Calculated properties

Task: estimate the r2SCAN+U result for Ag3V4O12 (P1).
Answer: volume per atom 13 Å³/atom

Q: What does r2SCAN give for the (101) face of Ce2Rh4Pt2B (I4/mmm)?
A: The work function is 4.3 eV.

Task: estimate the r2SCAN result for the (001) surface of Fe5Ge (P4/mmm).
Answer: specific surface energy 1.5 J m-2

Task: estimate the optB86b-vdW result for SrCu6As4 (I4/mmm).
Answer: volume per atom 17 Å³/atom

Task: estimate the derived from diffusion Monte Carlo on cohesion (with LDA's fixed nodes) and from the RPA on formation and cohesion (on r2SCAN's orbitals) result for SrCaAl4O8 (P2_1).
Answer: RPA underestimate of E_coh 0.28 eV per atom

Q: What does r2SCAN give for Sc3IrC4 (C2/m)?
A: The enthalpy of formation is -0.6 eV per atom.

Task: estimate the r2SCAN result for Ni3PdSi4 (P2_1/m).
Answer: enthalpy of formation -0.5 eV per atom

Q: What does r2SCAN give for the (01-12) face of MnIr2Al4 (R-3m)?
A: The work function is 4.2 eV.

Task: estimate the r2SCAN result for the (311) face of cubic Laves phase Au2Bi (remark: perhaps lowered by a distortion).
Answer: specific surface energy 0.7 J m-2

Q: What does r2SCAN give for Ca4Al6O12Te (I-43m)?
A: The bulk modulus B is 93 GPa.

Q: What does r2SCAN+rVV10 give for the (111) surface of Th3B2N3 (Cmmm)?
A: The specific surface energy is 1.7 J m-2.

Task: estimate the the study of adsorption in BEEF-vdW (on RPBE's structures) result for the (100) face of LaMgNi4 (F-43m).
Answer: BEEF-vdW ensemble spread of the N* binding energy 0.28 eV